DFT results

Task: estimate the PET-OMat-S (machine-learned potential) result for Ba2Zn7In (P-4m2) (remark: doubtful: it relaxed to a cell whose proportions differ from the given one's by over 8%).
Answer: formation energy from the elements -0.2 eV per atom

Task: estimate the GGA-PBEsol result for ScNiO3 (Pnma) (spins ferromagnetic).
Answer: highest spin moment of any atom 0.674 Bohr magnetons